## Si(100)-(2×1), with one NH2 and one H on each dimer, and every NH2 on the same side of the row, recoil ejection of NH2 from the surface, COM kick to NH2 along the outward normal, E_recoil = 4.814 eV, 1 N-Si bond to slab, group's N at depth 0.61 Å from topmost atom, A_cell = 1.18 nm², T = 0 K, one run
r2SCAN molecular dynamics results
magnetic moment within the NH2's atomic spheres (at 7.41 fs): 0.00 μB
magnetic moment within the NH2's atomic spheres (at 16.19 fs): 0.00 μB
magnetic moment within the NH2's atomic spheres (at 28.19 fs): 0.44 μB
magnetic moment within the NH2's atomic spheres (at 46.19 fs): 0.56 μB